DFT results

DD-r2SCANH with spin-orbit coupling gives Mo8Zr3SiO32 in C2 a calculated band gap of 4.81 eV.
HSE06 predicts that AlY2Se in Cmcm has a calculated band gap of 0.00 eV.